{"formula": "gaseous CrOF", "case": "name: fluorooxochromium", "xc": "ωB97M-V//ωB97X-D3(BJ)", "remark": "spin-contaminated", "Cr 3d component of the MO emptied upon vertical ionization [%]": 39, "Cr 4s component of the MO emptied upon vertical ionization [%]": 28, "O 2p component of the MO emptied upon vertical ionization [%]": 24, "contribution from outside the free atoms' occupied shells to the orbital emptied by vertical ionisation [%]": 7, "r_rms (ionized orbital, vertical ionization) [Å]": 1.4}